At the DFT (r2SCAN) level, Ga<sub>3</sub>Ni<sub>2</sub>Pt<sub>3</sub> (P6<sub>3</sub>/mcm, no. 193) shows a Re(ε) at 633 nm of -3.0 and an imaginary dielectric function ε<sub>2</sub>(633 nm) of 21.

According to r2SCAN+rVV10, EuGeKS<sub>4</sub> (P2<sub>1</sub>, no. 4) has a Re(ε) at 633 nm of 4.3 and an imaginary dielectric function ε<sub>2</sub>(633 nm) of 0.78.